Computed values

Task: estimate the ωB97M-V//PBE0-D3(BJ) result for the gas-phase reaction P(iBu)3 → P(iBu)2 + iBu.
Answer: BDE_298 304.4 kJ/mol, Gibbs free energy of reaction at 298 K and 1 bar 239 kJ/mol, Gibbs free energy of reaction at 500 K and 1 bar 192 kJ/mol and Gibbs free energy of reaction at 700 K and 1 bar 145 kJ/mol

Q: What does ωB97M(2)//PBE0-D3(BJ) give for the gas-phase reaction CoCp(vtms)(CO) → CoCp(vtms) + CO (vtms: vinyltrimethylsilane) (remark: this method missed its lab check; the functionals disagree widely; far from the other functionals)?
A: The BDE_298 is 281.8 kJ/mol.

Task: estimate the PBE0-D3(BJ) result for the gas-phase reaction Zr(OMe)3(OtBu) → Zr(OMe)3 + OtBu (remark: not checked against measurements).
Answer: BDE_298 460.2 kJ/mol and reaction entropy change at 298 K, 1 bar 187 J/(mol K)

Q: What does ωB97M(2)//PBE0-D3(BJ) give for the gas-phase reaction Si(CH2Ph)F3 → SiF3 + CH2Ph?
A: The BDE_298 is 369.8 kJ/mol.

Task: estimate the CCSD(T)//PBE0-D3(BJ) result for the gas-phase reaction AuMe(CNMe) → AuMe + CNMe (CNMe: methyl isocyanide).
Answer: BDE_298 164.1 kJ/mol

Task: estimate the PBE0-D3(BJ) result for the gas-phase reaction ZnCl(OSiH3) → Zn(OSiH3) + Cl.
Answer: BDE_298 428.6 kJ/mol and reaction entropy change at 298 K, 1 bar 133 J/(mol K)

Q: What does PBE0-D3(BJ) give for the gas-phase reaction Co(dmamp)2 → Co(dmamp) + dmamp (dmamp: 1-dimethylamino-2-methyl-2-propoxo) (remark: not checked against measurements)?
A: The BDE_298 is 446.5 kJ/mol and the reaction entropy change at 298 K, 1 bar is 251 J/(mol K).

Task: estimate the PBE0-D3(BJ) result for the gas-phase reaction ZrCp(NMe2)3 → Zr(NMe2)3 + Cp (remark: not checked against measurements).
Answer: BDE_298 391.7 kJ/mol and reaction entropy change at 298 K, 1 bar 206 J/(mol K)

Q: What does ωB97M-V//PBE0-D3(BJ) give for the gas-phase reaction SeH(NCO) → SeH + NCO (remark: not checked against measurements)?
A: The BDE_298 is 239.2 kJ/mol, the Gibbs free energy of reaction at 298 K and 1 bar is 200 kJ/mol, the Gibbs free energy of reaction at 500 K and 1 bar is 172 kJ/mol and the Gibbs free energy of reaction at 700 K and 1 bar is 145 kJ/mol.

Task: estimate the ωB97M-V//PBE0-D3(BJ) result for the gas-phase reaction Ag(OMe) → Ag + OMe (remark: not checked against measurements).
Answer: BDE_298 175.5 kJ/mol, Gibbs free energy of reaction at 298 K and 1 bar 142 kJ/mol, Gibbs free energy of reaction at 500 K and 1 bar 119 kJ/mol and Gibbs free energy of reaction at 700 K and 1 bar 96 kJ/mol

Q: What does CCSD(T)//PBE0-D3(BJ) give for the gas-phase reaction Pd(acnac)2 → Pd(acnac) + acnac (acnac: 4-methylamino-3-penten-2-onato) (remark: not checked against measurements)?
A: The BDE_298 is 382.0 kJ/mol.

Q: What does PBE0-D3(BJ) give for the gas-phase reaction YMe3 → YMe2 + Me (remark: not checked against measurements)?
A: The BDE_298 is 261.7 kJ/mol and the reaction entropy change at 298 K, 1 bar is 138 J/(mol K).